{"formula": "α-cristobalite SiO2(101) with 4.9 single silanols per nm²", "case": "band of the La-O stretch of OH bonded to La (one mode per cell) at the reacting site before the step La-O-H* + HfCl4 → La-O-HfCl3* + HCl (earlier: LaCp3 binds at O-H and loses Cp as CpH, then H2O replaces the grafted group's Cp with OH, releasing CpH (twice)), 1.6 nm² cell", "xc": "PBEsol", "remark": "not checked against measurements; other bonds also changed, which the equation doesn't show; less sure, as it couples to atoms that were held", "infrared band strength per cell for out-of-plane polarisation [km/mol]": 140}